Crystal & Symmetry & Case & Theory & Electron affinity [eV] \\
\hline
SnSi3 & Imm2 & (010) surface, 19.8 Å film, hydrogen-capped & HSE06 & 3.77 \\